Within HSE06, ScAs in P63/mmc (on the lattice of ScSb) is found to have a N(E) within ~0.2 eV of E$_{F}$ of 0.060 states/eV per atom.
NiAl3 in P63/mmc was studied in TM, where its N(E) within ~0.2 eV of E$_{F}$ equals 0.483 states/eV per atom.
B19 MoIr in Pmma was studied in LDA, where its N(E) within ~0.2 eV of E$_{F}$ equals 0.648 states/eV per atom and its average v$_{F}$ equals 5.655 10⁵ m/s.
Within LAK, PdIn in Pm-3m is found to have a N(E) within ~0.2 eV of E$_{F}$ of 0.326 states/eV per atom and an average v$_{F}$ of 10.87 10⁵ m/s.
Hf$_{4}$AlC$_{2}$As in P$\bar{6}$m2, no. 187 (on the lattice of Hf4InC2As) was studied in PBEsol, where its N(E) within ~0.2 eV of E$_{F}$ equals 0.432 states/eV per atom.
Within OFR2, InCuFe$_{2}$Se$_{4}$ in I$\bar{4}$2m, no. 121 is found to have a N(E) within ~0.2 eV of E$_{F}$ of 0.580 states/eV per atom and a maximum spin magnetic moment on a single atom of 3.001 μB.
Within HSE06, CaIr$_{2}$In$_{2}$ in I4/mmm, no. 139 is found to have a N(E) within ~0.2 eV of E$_{F}$ of 0.306 states/eV per atom.
Within HSE12s, AlB2 in P6/mmm (+2% uniaxial strain along [11-20]) is found to have a N(E) within ~0.2 eV of E$_{F}$ of 0.107 states/eV per atom, a total energy per atom referenced to zero strain of 5.956 meV/atom and a uniaxial stress σ (positive in tension) of 11.42 GPa.
Pt7Ni in Fm-3m (-3% uniaxial strain along [111]) was studied in HSE06, where its N(E) within ~0.2 eV of E$_{F}$ equals 0.587 states/eV per atom, its spin polarisation in the vicinity of the Fermi level equals -3.25 % and its maximum spin magnetic moment on a single atom equals 1.522 μB.
BaSbAs$_{2}$ in C2/m, no. 12 (at 2 GPa) was studied in PBEsol, where its N(E) within ~0.2 eV of E$_{F}$ equals 0.156 states/eV per atom.
Within HISS, Ti$_{5}$VRhNi in Pmm2, no. 25 is found to have a N(E) within ~0.2 eV of E$_{F}$ of 0.684 states/eV per atom.
Ti2Co3Ni2Al3 in P4mm (+4.5% uniaxial strain along [100], other dimensions held) was studied in r²SCAN, where its N(E) within ~0.2 eV of E$_{F}$ equals 0.511 states/eV per atom, its spin polarisation in the vicinity of the Fermi level equals 32.29 % and its maximum spin magnetic moment on a single atom equals 1.342 μB.
Within r²SCAN, Pd$_{6}$CuAu in P2/m, no. 10 (on the lattice of Ni6CuAu) is found to have a N(E) within ~0.2 eV of E$_{F}$ of 1.055 states/eV per atom.
LiNi$_{5}$ in R32, no. 155 was studied in PBEsol, where its N(E) within ~0.2 eV of E$_{F}$ equals 1.563 states/eV per atom, its spin polarisation in the vicinity of the Fermi level equals -76.10 %, its maximum spin magnetic moment on a single atom equals 0.598 μB and its relative energy vs. the P$\bar{6}$2m polymorph equals -8.27 meV/atom.
Co$_{3}$Pd in P$\bar{6}$m2, no. 187 was studied in PBEsol, where its N(E) within ~0.2 eV of E$_{F}$ equals 0.991 states/eV per atom, its average v$_{F}$ equals 3.013 10⁵ m/s, its spin polarisation in the vicinity of the Fermi level equals -67.13 %, its maximum spin magnetic moment on a single atom equals 1.741 μB, its magnetocrystalline anisotropy per atom (positive favours an easy axis over an easy plane) equals 0.099 meV/atom and its MCA energy density (+ easy axis, − easy plane) equals 1.362 MJ/m³.
Y$_{2}$TaCo$_{2}$ in Immm, no. 71 (+3% biaxial strain in the (001) plane) was studied in optB86b-vdW, where its N(E) within ~0.2 eV of E$_{F}$ equals 0.955 states/eV per atom.